DFT results

crystal  space group  system  method  remark  electron effective mass [m_e]  experimental value
ordered Ga₀.₃₇₅Al₀.₆₂₅Sb₀.₂₅As₀.₇₅  Cm  -  r²SCAN  -  0.11  -
InZnScO₄  R3m  -  PBEsol  -  0.26  -
Y3BiCl12  Im-3m  -  LDA  -  0.47  -
GaS  P-6m2  2D form, 1L  r2SCAN+D3(BJ)  -  0.52  -
NiHfO3  R-3  -  PBEsol+U  doubtful  1.94  -
ordered Mo₀.₅W₀.₅Se₁.₅Te₀.₅  -  2D form  PBE  -  0.46  -
GeHfSiO₆  P1  -  PBEsol  -  0.58  -
beta-GaSe  -  -  LDA  -  0.10  electron mass = 1.6 m_e (hexagonal, along c)
AgCu₃SO  R3m  -  r²SCAN  -  0.64  -
Ni₂Y₂SiTe  R3m  -  PBE  -  0.57  -
ordered AgBr₀.₇₅Cl₀.₂₅  P-43m  -  r²SCAN  -  0.26  -
Zn₃STe₂  I-4m2  -  PBEsol  -  0.09  -
BN  Fmm2  2D form, layer count 4  rev-vdW-DF2  -  0.42  -
SrZnOS  Cmcm  -  r2SCAN+D3(BJ)  -  0.41  -
PbCsBrCl₂ perovskite  P4/mmm  -  r²SCAN  -  0.23  -
AlGa₂As₂Sb  Imm2  -  PBEsol  -  0.04  -
Sb₂S₃  P-3m1  2D form, 1L  revPBE  -  0.16  -
PtAsF  P3m1  -  LDA  -  0.77  -
InScO₃  R-3  -  PBE  -  0.44  -
Zn₃GaAl₂In₃O₁₂  Cm  -  PBE+D3  -  0.23  -
Mg₂PCl  P-6m2  -  r²SCAN  -  0.32  -
Janus SnSSe  P3m1  -  PBE+D3(BJ)  -  0.32  -
BiSbS₃  C2/m  -  PBE+D3(BJ)  doubtful: the gap is so narrow that the bands may be inverted  0.18  -
Bi₂BaCl₈  C2/m  -  PBEsol  -  0.63  -